| Formula | Symmetry | System | Functional | Result |
|---|---|---|---|---|
| Rb(NH<sub>3</sub>)<sub>2</sub>Br | #15 | - | r²SCAN+rVV10 | electron mass (at 12° from a) 0.40 m_e; electron mass (along b) 0.41 m_e; electron mass (at 12° from the normal to the ab plane) 0.43 m_e |
| half-Heusler MnPdSb | - | Sb-121 Moessbauer spectrometry | r2SCAN meta-GGA | isomer shift against InSb (Sb) 1.16 mm/s; quadrupole coupling (Sb) 0.00 mm/s |
| Zr<sub>5</sub>Rh<sub>6</sub>In | #71 | - | r2SCAN meta-GGA | colour CIELAB (L*) 72; colour CIELAB (a*) 4; colour CIELAB (b*) 1; colour CIELAB (C*) 4 |
| TlCoTc<sub>2</sub>O<sub>8</sub> | #12 | - | r²SCAN+U | electrons per atom (filled shells, Tl 6s) 1.9; band centre from the Fermi level (filled shells, Tl 6s) -4.76 eV; electrons per atom (filled shells, Tl 6p) 0.4; band centre from the Fermi level (filled shells, Tl 6p) -5.69 eV; electrons per atom (filled shells, Co 3d) 7.2; band centre from the Fermi level (filled shells, Co 3d) -3.95 eV |